Calculated properties

## wurtzite GaN (P63mc), Na replacing Ga (Na_Ga), charge -1, spin 1/2, about Cs symmetry, nucleus: Ga with 4 N at 1.94 to 1.95 Å, 3.43 Å from the atom with the most spin
DD-PBE0 on HSE06 geometries results
⁶⁹Ga quadrupolar coupling constant CQ: 1.99 MHz
net spin within the atom's Voronoi cell: -0.002 electrons